Ga2AlNP2 (P3m1), (11-20) surface, 3.6 Å film | PBEsol | electron affinity: 3.62 eV
orthorhombic CdCaF4(100) (Pmmn), 7.8 Å thin film | PBE+D3 | electron affinity: 3.26 eV
InSb-I(110), 11.7 Å thin film | PBE | electron affinity: 4.02 eV [observed: electron affinity 4.59 eV (single crystal, (110) face, photoelectric threshold minus gap)]
monoclinic InBr3 (C2/m), sheet, 1-layer | r2SCAN+D3(BJ) | electron affinity: 4.06 eV
hexagonal ordered Mg0.5Zn0.5O(11-20) (P-6m2), 5.3 Å thin film | LDA | electron affinity: 3.34 eV
PbS, sheet | PBEsol | electron affinity: 2.97 eV
rutile HfO2(001), 8.0 Å thin film | r2SCAN | electron affinity: 1.59 eV [observed: HfO2 (phase not stated): electron affinity 2.5 eV]
B1 NaH(001), 21.5 Å thin film | rSCAN | electron affinity: 0.79 eV
NaNO2 (Imm2), (100) surface, 8.9 Å film | r2SCAN | electron affinity: 3.10 eV
PbO (Pmn21), sheet, 1 layer | LDA | electron affinity: 2.76 eV
monoclinic MgSiO3(100) (C2/m), 15.6 Å thin film | PBE+D3(BJ) | electron affinity: 3.40 eV
GaAlN2 (Pmn21), (100) surface, 4.8 Å film | HSE06@PBE | electron affinity: 3.59 eV
BeZnSnGeP4 (I-4), (100) surface, 8.1 Å film | PBEsol | electron affinity: 4.30 eV
monoclinic Sn2Sb2Te5(010) (Cm), 12.4 Å thin film | HSEsol | electron affinity: 4.03 eV
monoclinic PtSn2S3Se3 (Cm), sheet, 2-layer slab | PBE (remark: doubtful) | electron affinity: 4.69 eV
AlBN2, N-site C (CN) (next to 2 B) in a sheet, 1 of 16 replaced | optB88-vdW | electron affinity: 4.43 eV
cubic TiNaRbF6(110) (F-43m), 12.0 Å thin film | r2SCAN | electron affinity: 3.98 eV
ordered Hg0.4Zn0.6S, (11-20) film, around 8 Å in thickness, indices relative to the ordered structure's axes | LDA | electron affinity: 4.48 eV
orthorhombic Sn5CdO6 (Pmm2), sheet, 2-layer slab | LDA (remark: doubtful) | electron affinity: 3.47 eV
Al2InP3, (010) film, roughly 12 Å in thickness, a {110} face of the cubic parent, outermost phosphorus substituted with antimony | PBE+D3(BJ) | electron affinity: 4.12 eV
In2PSb (R3m), (11-20) surface, 6.7 Å film | PBE | electron affinity: 4.41 eV
cubic K2SiF6(110) (Fm-3m), 8.6 Å thin film | r2SCAN+D4 | electron affinity: 0.88 eV
trigonal AlCaAs(11-20) (P3m1), 4.0 Å thin film | r2SCAN | electron affinity: 3.07 eV
In2TeSe (Cm), sheet, 2 layers | HSE06@PBE (remark: doubtful) | electron affinity: 4.20 eV
CuInTe2 (I-42d), (110) surface, 8.9 Å film | r2SCAN | electron affinity: 3.83 eV
InAlSeTe (P3m1), sheet, 2 layers | rev-vdW-DF2 (remark: doubtful) | electron affinity: 4.32 eV
monoclinic Ga2AlLi3S6 (C2), sheet, 2-layer slab | LDA | electron affinity: 4.73 eV
SnPtSe4, sheet | PBE | electron affinity: 4.56 eV
tetragonal AlIn2Sb3(100) (I-4m2), 6.9 Å thin film | PBE | electron affinity: 4.48 eV
pyrite-type ZnSe2(110) (Pa-3), 4.5 Å thin film | PBE | electron affinity: 4.28 eV
SnSSe (C2/m), sheet, 1 layer | PBE+D3(BJ) | electron affinity: 5.27 eV
wurtzite AlP (P63mc), (11-20) surface, 7.7 Å film | PBEsol | electron affinity: 4.08 eV